trigonal GeAs<sub>2</sub>CSe<sub>5</sub> (space group P3m1) by HSE06 hybrid DFT (remark: doubtful: the step to a band edge, which was taken from another method's bands, may not hold here) -> computed min. direct gap 0.243 eV
cubic K<sub>3</sub>ScCl<sub>6</sub> (potassium scandium chloride) (space group Fm-3m) by HSE06 hybrid DFT -> computed min. direct gap 5.652 eV
tetragonal Sr<sub>3</sub>Hf<sub>2</sub>SnO<sub>9</sub> (strontium hafnium tin oxide) (space group P4/mmm) by r2SCAN meta-GGA -> computed min. direct gap 4.151 eV
monoclinic ScSbSeTe<sub>2</sub> (space group P2<sub>1</sub>/m) by r2SCAN+D3(BJ) -> computed min. direct gap 1.131 eV
trigonal CaMg<sub>2</sub>Sb<sub>2</sub> (calcium magnesium antimonide) (space group P-3m1) by r2SCAN meta-GGA -> computed min. direct gap 2.008 eV
TiNbNO3 (space group P21), on the lattice of ZrNbNO3 by HSE06 hybrid DFT -> computed min. direct gap 3.477 eV
trigonal MgHgZn<sub>6</sub>S<sub>8</sub> (magnesium mercury zinc sulfide) (space group P3m1) by TPSS -> computed min. direct gap 1.302 eV
monoclinic Al<sub>4</sub>PAs<sub>3</sub> (space group Cm), -2.25% (001) biaxial strain, out-of-plane dimension fixed by PBE0@PBE -> computed min. direct gap 3.190 eV